Calculated properties

According to HSE06, CaMn3SiGe3O12 in R-3 (remark: not the ground state) has a net magnetic moment of 0.75 μB/atom. At the GAM level, MnAlSn in P4/nmm (spins up-up-down-down) shows a net magnetic moment of 0.00 μB/atom. According to SCAN, MnTiSb₂ in #164 has a net magnetic moment of 1.13 μB/atom. According to HSE06, Sc₂FeZn₄Ge₂ in #139 has a net magnetic moment of 0.27 μB/atom.